Calculated properties

At the r2SCAN level, rhombohedral Sn₄GeSi₃ (R3m, No. 160) (-0.5% biaxial strain parallel to (0001)) shows a near-Fermi-level density of states (DOS, window half-width ≈ 0.2 eV) of 0.172 states/eV per atom.

At the PBE level, hexagonal tantalum(IV) carbide (P6₃mc, No. 186) (constrained to the TaN lattice) shows a near-Fermi-level density of states (DOS, window half-width ≈ 0.2 eV) of 0.735 states/eV per atom and a mean Fermi speed of 3.959 10⁵ m/s.

According to PBEsol, CrB-type calcium monosilicide (-1% uniaxial deformation along [010]) has a near-Fermi-level density of states (DOS, window half-width ≈ 0.2 eV) of 0.452 states/eV per atom, a mean Fermi speed of 3.654 10⁵ m/s, a strain energy E_s of 0.586 meV atom⁻¹ and a uniaxial normal stress (compression negative) of -0.969 GPa.

According to PBEsol, RuCoNi (I4mm) has a near-Fermi-level density of states (DOS, window half-width ≈ 0.2 eV) of 1.437 states/eV per atom, a mean Fermi speed of 2.953 10⁵ m/s and an electron spin polarization in an energy window around E_F of -4.01 %.